* NH₂/H-terminated GaN(10-10) (one NH₂ on each top-layer Ga, one H on each top-layer N), F atom (no bond to the surface; accepting 3 H bonds from N) of reacted HF (split into F (with no bond to the surface) and H (on N)), adsorption density 1.01 nm⁻²: r²SCAN+rVV10 (remark: other products may be lower) shortest d(H···A) of the accepted N–H···A hydrogen bonds 1.44 Å, height above the topmost non-hydrogen atom of the adsorbate-free surface 0.4 Å
* hydroxylated (111)-oriented MgO slab with 13.1 bridged OH groups per nm², Cl atom (bonded to Si; accepting 2 H bonds from O; Cl-Si 2.39 Å) of intact adsorbed SiH2Cl2, adsorption density 1.09 nm⁻²: r²SCAN+rVV10 (remark: at best metastable, as a reacted form is lower; a bond of the surface opens) shortest d(H···A) of the accepted O–H···A hydrogen bonds 2.20 Å, height above the topmost non-hydrogen atom of the adsorbate-free surface 2.7 Å